{"formula": "tetragonal KCl3", "sg": "No. 123", "xc": "DFT-r2SCAN", "density [g/cm³]": 1.63, "cohesive energy [eV/atom]": 2.33}
{"formula": "TiNiP", "sg": "Pnma", "xc": "DFT-PBEsol", "remark": "metallic, and in good metals electrons carry most of the heat", "Debye mean of the sound speeds [km/s]": 4.67, "highest sound speed in any direction [km/s]": 7.84, "lowest sound speed in any direction [km/s]": 3.86, "acoustic impedance of a polycrystal [MRayl]": 47.5, "least lattice thermal conductivity at 300 K by Cahill's model [W/(m K)]": 1.32}
{"formula": "orthorhombic ZrSrO3", "sg": "No. 74", "xc": "PBEsol, harmonic", "lowest optical phonon at Γ (negative if imaginary) by PBEsol [cm⁻¹]": 73, "highest phonon at Γ without the LO shift by PBEsol [cm⁻¹]": 786, "lowest phonon among the waves that double the cell (negative if imaginary) by PBEsol [cm⁻¹]": -69, "most imaginary phonon (negative, or 0 if there is none) by PBEsol [cm⁻¹]": -69, "top of the phonon spectrum by PBEsol [cm⁻¹]": 789}
{"formula": "orthorhombic CrMgRb2F6", "sg": "No. 65", "xc": "r2SCAN+U", "volume [Å³ per atom]": 14}
{"formula": "FrSbS2", "sg": "P21/c", "xc": "r2SCAN+rVV10", "density [g/cm³]": 4.58, "energy above competing phases [meV/atom]": 31}
{"formula": "rhombohedral Pt3P4S4", "sg": "No. 146", "xc": "DFT-HSE06", "energy of formation [eV per atom]": -0.4}
{"formula": "monoclinic Hg2OI", "sg": "No. 10", "xc": "DFT-HSE06", "calculated least direct gap [eV]": 2.43}
{"formula": "monoclinic WPb2CaO6", "sg": "No. 7", "xc": "DFT-r2SCAN", "net moment [μB per atom]": 0.0}
{"formula": "tetragonal ZnMgTe2", "sg": "No. 122", "xc": "HSEsol", "volume [Å³ per atom]": 30}
{"formula": "rhombohedral Al2Li3", "sg": "No. 166", "xc": "DFT-r2SCAN", "energy of formation [eV per atom]": -0.2}
{"formula": "hexagonal Al2SiCN2", "sg": "No. 186", "xc": "r2SCANh", "calculated band gap [eV]": 4.6}
{"formula": "L21 SnZrCo2", "case": "transition: Curie", "xc": "PBE force theorem", "Curie-Weiss temperature by the force theorem [K]": 549, "magnon bandwidth by the force theorem [meV]": 629, "spin-wave stiffness by the force theorem [meV Å²]": 550, "observed": "Curie-Weiss temperature 449 K (L2_1)"}
{"formula": "ZnBe2N2", "sg": "R-3m", "xc": "DFT-r2SCAN", "volume [Å³ per atom]": 9}
{"formula": "BaZnTl", "sg": "P63/mmc", "xc": "DFT-r2SCAN", "net moment [μB per atom]": 0.0}
{"formula": "triclinic Li6Ge2O7", "sg": "No. 2", "xc": "DFT-r2SCAN", "density [g/cm³]": 3.79, "energy above competing phases [meV/atom]": 65, "cohesive energy [eV/atom]": 4.55}
{"formula": "cubic V2LaSrO6", "sg": "No. 225", "xc": "DFT-r2SCAN", "net moment [μB per atom]": 0.0}